First-principles data

When the (001) facet of niobium vanadium carbide (Nb₂V₂C₃) in C2/m (10.0 Å thick film) is calculated with HSE03, the workfunction is 3.65 eV.
When the full-Heusler HfNi₂Sn(110) surface in Fm-3m (11.0 Å thick film) is calculated with optB86b-vdW, the workfunction is 4.36 eV.
We ran PBEsol+SOC on the (110) facet of Mn-Pt-Pd compound Mn₂PtPd in Pmmm (4.4 Å thick film) (remark: not the ground state) and found that its workfunction is 4.57 eV.
We ran DFT-r2SCAN on the (010) facet of Ti-Ru-Cu compound Ti₆RuCu₅ in Cmm2 (6.5 Å thick film) and found that its workfunction is 4.23 eV.
We ran DFT-PBEsol on the (110) surface of Ti3S in Cmcm (9.4 Å film) and found that its workfunction is 3.36 eV.
When the (110) facet of Cr-Fe-Al compound Cr₂FeAl in F-43m (6.0 Å thick film) is calculated with mBEEF (remark: doubtful), the workfunction is 4.83 eV.
When the (100) surface of Ti3GaN in P4/mbm (8.5 Å film) is calculated with DFT-HSE06, the workfunction is 2.55 eV.
When a film, in (100) orientation, of Ca-Ag-In compound Ca₂AgIn (around 10 Å thick, {110} surface in the parent cubic setting, substitutional La on the outermost Ca sites) is calculated with DFT-r2SCAN, the workfunction is 2.93 eV.